Within CCSD(T) with measured sublimation enthalpies, the reaction 3 MoO2Br2(g) + 2 Si2H6(g) → Mo(s) + 2 MoOBr3(g) + 4 SiO(g) + 6 H2(g) is found to have a reaction enthalpy at 298 K of 3.92 eV.

the second transition state in the aqueous cleavage of the Ge-Ge bond of Ge(GeH3)(OH)2-GeH3 (a cluster model of germanium) by F⁻ (6 further explicit waters, etchant at 1 mol/L, associative path; at this point: Ge-Ge breaks) was studied in B3LYP-D4/C-PCM, where its Ge-Ge distance (bond to the leaving group) equals 3.580 Å and its magnitude of the imaginary frequency equals 49 cm-1.

Within rev-vdW-DF2, the band of the bend of CH bonded to two C and Ru (the 3rd highest in wavenumber of 7 such; 2 modes per cell) at the reacting site after the step RuCp2 → Ru(C5H5)* + C5H5* on O/Ru(0001) at θ = 1/4 ML, hcp hollow sites, (2×2) (cell area 1.0 nm²) (remark: not checked against measurements; another conformer than in r2SCAN+rVV10; the product may have lower forms) is found to have an infrared intensity (per cell, field normal to the surface) of 0.0 km/mol.

Within RPBE//rev-vdW-DF2, the reaction Ni(tmeda)Cl2* → NiCl2* + tmeda* on Ni/Si-terminated NiSi(111) precovered with 5.2 CH3 per nm² (1.54 nm² cell, tmeda: tetramethylethylenediamine) (remark: the clean surface's value is doubtful; DFT didn't follow the whole path; may be bound too weakly, as this method favours another spin; it binds differently on the clean surface) is found to have an energy of the transition state less that on the clean surface, both relative to the gas of 2.27 eV.